crystal	symmetry	functional	computed E<sub>g</sub> [eV]
CuCd3InS5	C2	r2SCAN	0.3
tetragonal LiY<sub>2</sub>I<sub>3</sub>	I4/mmm	HSE06	1.1
trigonal Cs<sub>2</sub>LaTh<sub>5</sub>O<sub>11</sub>N	P-3m1	HSE06	3.0
orthorhombic Sn<sub>3</sub>GeO<sub>8</sub>	Cmmm	an optimally tuned hybrid with spin-orbit coupling	3.5
SrTi15C12O6	P-31m	r2SCAN	0.0
rhombohedral BaCa<sub>7</sub>N<sub>4</sub>Br<sub>4</sub>	R3m	r2SCAN	2.5
rhombohedral Mg<sub>2</sub>Al<sub>2</sub>Se<sub>5</sub>	R-3m	HSE06	2.1
dreyerite (BiVO<sub>4</sub>)	-	r2SCANh	3.6